First-principles data

compound & symmetry & system & theory & remark & result \\
\hline
monoclinic MnBr2 & C2/m, #12 & at 3 GPa & rev-vdW-DF2 & - & longest Mn bond length in the first coordination shell 2.643 Å; relative volume change -9.574 % \\
monoclinic TiMnSi2 & P21, #4 & +0.5% uniaxial strain along [001] & PBEsol & - & longest Mn bond length in the first coordination shell 2.263 Å; strain averaged over the two transverse directions -0.156 % \\
monoclinic MnCoB8 & P2/m, #10 & -1.5% biaxial strain in the (001) plane & PBE & - & longest Mn bond length in the first coordination shell 2.232 Å; strain component in the direction normal to (001) 0.796 % \\
monoclinic Fe3CoMn3 & Cm, #8 & -0.5% biaxial strain in the (100) plane & PBEsol & doubtful & longest Mn bond length in the first coordination shell 2.443 Å; strain component in the direction normal to (100) 0.495 % \\
orthorhombic MnFePd3Ni3 & Amm2, #38 & -0.75% uniaxial strain along [010] & PBE & - & longest Mn bond length in the first coordination shell 2.705 Å; strain averaged over the two transverse directions 0.279 % \\
NiMn & Amm2 & at 10 GPa & PBEsol & - & longest Mn bond length in the first coordination shell 2.457 Å; relative volume change -4.790 % \\
orthorhombic MnCoPd2 & Pmmm, #47 & +0.5% uniaxial strain along [001] & PBE & - & longest Mn bond length in the first coordination shell 2.769 Å; strain averaged over the two transverse directions -0.134 % \\
MnCoSb2As2 & Pm & at 12 GPa & PBE & - & longest Mn bond length in the first coordination shell 2.535 Å; relative volume change -11.71 % \\
orthorhombic MnFeCoNi5 & Pmm2, #25 & - & PBEsol & - & longest Mn bond length in the first coordination shell 2.500 Å \\
CrMnPGe & Cm & -1% uniaxial strain along [100] & PBEsol & doubtful & longest Mn bond length in the first coordination shell 2.483 Å; strain averaged over the two transverse directions 0.237 % \\
orthorhombic Mn3Fe3Ga2 & Amm2, #38 & +3% biaxial strain in the (010) plane & PBEsol & - & longest Mn bond length in the first coordination shell 2.717 Å; strain component in the direction normal to (010) -2.221 % \\
MnFeNi2 & Pmmm & -2.4% biaxial strain in the (001) plane & PBEsol & - & longest Mn bond length in the first coordination shell 2.515 Å; strain component in the direction normal to (001) 1.654 % \\
monoclinic MgMnOS & Cm, #8 & +3.6% uniaxial strain along [100] & PBE & - & longest Mn bond length in the first coordination shell 2.420 Å; strain averaged over the two transverse directions -0.803 % \\
zeta-Mn2N & - & +1.2% uniaxial strain along [001] & PBE & - & longest Mn bond length in the first coordination shell 1.958 Å; strain averaged over the two transverse directions -0.318 % \\
monoclinic SrMn2O4 & C2/c, #15 & +0.5% uniaxial strain along [100] & PBE & - & longest Mn bond length in the first coordination shell 1.902 Å; strain averaged over the two transverse directions -0.183 % \\
Mn3Co2Ni7 & P2/m & +0.8% biaxial strain in the (001) plane & PBEsol & - & longest Mn bond length in the first coordination shell 2.509 Å; strain component in the direction normal to (001) -0.473 % \\